DFT results

The (100) face of tetragonal SnInPd2Sr (space group P4/nmm) (9.3 Å film) was studied in PBEsol, where its D(E) averaged from about 0.2 eV below to about 0.2 eV above E_F equals 0.586 states/eV per atom.
Within PBEsol, the (001) face of tetragonal Sn4Rh (space group I4_1/acd) (11.6 Å film) is found to have a D(E) averaged from about 0.2 eV below to about 0.2 eV above E_F of 0.505 states/eV per atom.
Within HSEsol, the (100) face of alpha-USi2 (3.8 Å film) is found to have a D(E) averaged from about 0.2 eV below to about 0.2 eV above E_F of 0.723 states/eV per atom.
Within r²SCAN, the (100) surface of Ca2Cu2Sn (space group C2/c) (14.1 Å film) is found to have a D(E) averaged from about 0.2 eV below to about 0.2 eV above E_F of 0.411 states/eV per atom.
The (110) face of tetragonal Mn3Cr2V (space group P4/mmm) (9.9 Å film) was studied in PBEsol, where its D(E) averaged from about 0.2 eV below to about 0.2 eV above E_F equals 1.101 states/eV per atom.
The (11-20) face of hexagonal GaNiLa (space group P6_3/mmc) (6.4 Å film) was studied in PBEsol, where its D(E) averaged from about 0.2 eV below to about 0.2 eV above E_F equals 0.990 states/eV per atom.
The (11-20) face of rhombohedral NiPdF2 (space group R-3m) (8.6 Å film) was studied in BLYP, where its D(E) averaged from about 0.2 eV below to about 0.2 eV above E_F equals 0.818 states/eV per atom, its near-E_F spin polarization equals -69.89 % and its maximum spin magnetic moment on a single atom equals 1.509 μ_B.
rhombohedral ordered In0.75Al0.25P (space group R-3m) was studied in HSE06, where its D(E) averaged from about 0.2 eV below to about 0.2 eV above E_F equals 0.386 states/eV per atom.
Within LDA, the (110) face of cubic BiSnIn (space group F-43m) (7.8 Å film) is found to have a D(E) averaged from about 0.2 eV below to about 0.2 eV above E_F of 0.365 states/eV per atom.
Within r²SCAN, the (001) surface of CaMg4Ag2 (space group P42/mnm) (11.3 Å film) (remark: doubtful) is found to have a D(E) averaged from about 0.2 eV below to about 0.2 eV above E_F of 0.440 states/eV per atom.
Within HSE12s, a (101)-cut slab of Ga10PdLa2 (about 13 Å thick (on the ordered crystal's own axes), with Al for the outermost Ga) is found to have a D(E) averaged from about 0.2 eV below to about 0.2 eV above E_F of 0.258 states/eV per atom.
tetragonal NbSrO3 was studied in PBEsol, where its D(E) averaged from about 0.2 eV below to about 0.2 eV above E_F equals 0.262 states/eV per atom.
Within HSE06, W2TiSiC4 (space group P3m1) is found to have a D(E) averaged from about 0.2 eV below to about 0.2 eV above E_F of 0.375 states/eV per atom.
Within r²SCAN, the (001) face of triclinic Ni7Co4Fe (space group P-1) (6.0 Å film) is found to have a D(E) averaged from about 0.2 eV below to about 0.2 eV above E_F of 0.888 states/eV per atom, a near-E_F spin polarization of -67.59 % and a maximum spin magnetic moment on a single atom of 3.095 μ_B.
Within HISS+SOC, the (010) face of monoclinic NiIrY2 (space group P2_1/m) (6.1 Å film) is found to have a D(E) averaged from about 0.2 eV below to about 0.2 eV above E_F of 0.581 states/eV per atom.
A (10-10)-cut slab of AuPdSb2 (about 15 Å thick, with Bi for the outermost Sb) was studied in r²SCAN, where its D(E) averaged from about 0.2 eV below to about 0.2 eV above E_F equals 0.439 states/eV per atom.